Computed values

## Cd$_4$ZnS$_4$Se (R3m, No. 160), (11$\bar{2}$0) slab, 8.2 Å slab
sX-LDA results
calculated direct gap E$_g$,dir: 2.345 eV

## ordered Ge$_{1.5}$Si$_{1.5}$C (Pmm2, No. 25)
r²SCAN results
V/N: 15.8 Å³/atom

## GeTiTe$_3$, freestanding sheet
optB86b-vdW results
remark: doubtful
vacuum work function: 4.73 eV

## AgNCO (R-3), neutral C vacancy, 24-atom cell
r²SCAN50 results
calculated largest gap near E$_F$: 6.059 eV
calculated occupied-unoccupied gap: 6.059 eV
total magnetization of the cell: 2 Bohr magnetons
highest spin moment of any atom: 0.547 Bohr magnetons

## TaRuSi (Pnma, No. 62), (010) slab, 3.8 Å slab
optB88-vdW results
vacuum work function: 4.66 eV

## ZrCu$_2$In, (110) surface slab, around 9 angstroms thick, outermost copper swapped out for cobalt
HISS results
remark: doubtful
magnetization M: 0.37 μB/atom

## In5Ga2As2Sb5 (Cm), Ge substituting for In (site 3 of 5), 1 in 15
rev-vdW-DF2 results
density of electronic states g(E) within roughly 0.4 eV on either side of the Fermi level: 0.116 states/eV per atom

## SrCO$_3$ (P2$_1$/m, No. 11), (010) slab, 10.1 Å slab
HSE06 results
CBM depth below vacuum: 1.57 eV

## CrNiN$_2$ (I$\bar{4}$2d, No. 122), neutral Cr vacancy, pure-element reservoirs, 32-atom supercell
r²SCAN results
remark: doubtful: it includes the strain energy of another functional's geometry
defect formation enthalpy ΔH$_f$: 4.78 eV

## MgCr3VS8 (R3m), Ti substituting for Cr, 1 in 6
TM results
remark: doubtful: it includes the strain energy of another functional's geometry
ΔE$_{sub}$: -1.96 eV

## ScNi4Au (F-43m), neutral Ni-on-Au antisite, 24-atom cell
BEEF-vdW results
density of electronic states g(E) within roughly 0.4 eV on either side of the Fermi level: 1.192 states/eV per atom
near-E$_F$ spin polarization: -12.99 %
total magnetization of the cell: 1.809 Bohr magnetons
highest spin moment of any atom: 0.386 Bohr magnetons

## NaLiMgCoF6 (R3)
r²SCAN results
elastic stiffness c44: 41.21 GPa
highest spin moment of any atom: 2.695 Bohr magnetons
E$_{mix}$ (ref. Li$_2$MgCoF$_6$ and Na$_2$MgCoF$_6$, both R3): 14.88 meV atom⁻¹
Poisson's ratio from the Hill-averaged bulk and shear moduli: 0.299
polycrystalline longitudinal sound velocity: 6.151 km s⁻¹
speed of sound (shear waves, polycrystal): 3.294 km s⁻¹

## PoSe$_3$ (Im$\bar{3}$m, No. 229), (001) slab, 14.7 Å slab
SCAN+rVV10 results
calculated band gap: 0.00 eV

## Mg3Y3CuGe2 (P-62m)
WC results
remark: doubtful
density of electronic states g(E) within roughly 0.2 eV on either side of the Fermi level: 0.291 states/eV per atom

## Cd2ZnSSe2 (Cmc21)
HSE06 results
calculated direct gap E$_g$,dir: 1.957 eV

## CoNi$_2$, (0001) surface slab, parent-cubic {111} orientation, thickness of about 12 Å, with replacement of the outermost nickel by copper
MVS results
magnetization M: 0.86 μB/atom

## ZrTi$_2$N$_2$O$_3$ (C2/m, No. 12), C atom occupying a N lattice site (next to 4 Ti), site fraction 1/12
r²SCAN results
total magnetization of the cell: 1 Bohr magnetons
highest spin moment of any atom: 0.489 Bohr magnetons

## Mg$_2$YPd (Cmcm, No. 63), (001) slab, 4.1 Å slab
PBEsol results
vacuum work function: 3.07 eV

## Nb$_5$Au$_2$ (I4/mmm, No. 139), neutral Nb vacancy (next to 14 Nb), supercell of 35 atoms
r²SCAN results
density of electronic states g(E) within roughly 0.4 eV on either side of the Fermi level: 0.915 states/eV per atom

## Ba$_2$Bi (I4/mmm, No. 139), (100) slab, 7.8 Å slab
r²SCAN results
average nearest-neighbor distance: 3.585 Å
geometric slab thickness excluding atomic radii: 6.800 Å
minimum interatomic distance: 3.398 Å

## Ca$_2$ScRh$_7$P$_3$ (I$\bar{4}$m2, No. 119), neutral Ca vacancy, supercell of 26 atoms
r²SCAN+D3(BJ) results
density of electronic states g(E) within roughly 0.4 eV on either side of the Fermi level: 0.608 states/eV per atom

## Fe2PtNi4 (Cm), (010) surface, 5.1 Å film
HSE06 results
calculated band gap: 0.00 eV

## SrAgCuSi$_2$ (I$\bar{4}$m2, No. 119), Pt atom occupying an Ag lattice site, site fraction 1/5
r²SCAN results
density of electronic states g(E) within roughly 0.4 eV on either side of the Fermi level: 0.331 states/eV per atom

## Bi2Ti2O7 (C2/m), (110) surface, 16.7 Å film
HSE06 results
calculated band gap: 3.74 eV
measured: bulk Bi2Ti2O7 (Fd-3m): band gap 3.0 eV

## ramsdellite TiO2 (Pnma), Y substituting for Ti, 1 in 8
DD-r²SCANH results
calculated largest gap near E$_F$: 3.161 eV
calculated occupied-unoccupied gap: 3.161 eV
total magnetization of the cell: 1 Bohr magnetons
highest spin moment of any atom: 0.807 Bohr magnetons
measured: undoped TiO2 (tetragonal): band gap 3.05 eV

## AgNO$_3$ (P2$_1$2$_1$2, No. 18), Pb atom occupying an Ag lattice site, site fraction 1/8
AM05 results
remark: doubtful: it includes the strain energy of another functional's geometry
ΔE$_{sub}$: -0.83 eV

## HfP$_2$O$_6$ClF (P3m1, No. 156)
HSE12s results
average electron effective mass: 1.03 m_e

## ordered Ga$_{0.5}$Al$_{0.5}$N (P4/nmm, No. 129), neutral H interstitial defect, supercell of 32 atoms
r²SCAN results
maximum host-atom displacement Δr$_{max}$: 0.272 Å

## Y2Fe3Al (R-3m)
LDA results
density of electronic states g(E) within roughly 0.4 eV on either side of the Fermi level: 1.196 states/eV per atom
near-E$_F$ spin polarization: -37.01 %
highest spin moment of any atom: 1.744 Bohr magnetons

## YSc2Cu (Cmcm), (110) surface, 4.2 Å film
vdW-DF2 results
remark: doubtful: it includes the strain energy of another functional's geometry
γ$_{surf}$: 1.28 J/m^2

## HfSn$_2$S$_6$ (P$\bar{3}$m1, No. 164), neutral Li interstitial defect, pure-element reservoirs, 36-atom supercell
rev-vdW-DF2 results
defect formation enthalpy ΔH$_f$: -1.80 eV

## ZrTe (P-6m2)
PET-OMAD-S (machine-learned potential) results
polycrystalline shear modulus in the Voigt-Reuss-Hill approximation: 64.27 GPa
VRH-averaged elastic modulus E: 158.7 GPa
elastic stiffness c11: 144.3 GPa
elastic stiffness c12: 52.17 GPa
elastic stiffness c13: 81.11 GPa
elastic stiffness c33: 210.5 GPa